Computed values

formula & space group & case & method & result \\
\hline
Pt2Ag3 & No. 71 & - & PBEsol & lowest Γ-point phonon frequency excluding acoustic modes (imaginary reported as negative) 52.60 cm^-1 \\
NaLaRuH6 & F-43m & +4.5% shear strain between [001] and [110] & PBEsol & lowest Γ-point phonon frequency excluding acoustic modes (imaginary reported as negative) 151.6 cm^-1; average high-frequency dielectric constant 5.561; long-wavelength refractive index n_∞ averaged over polarisation directions 2.358 \\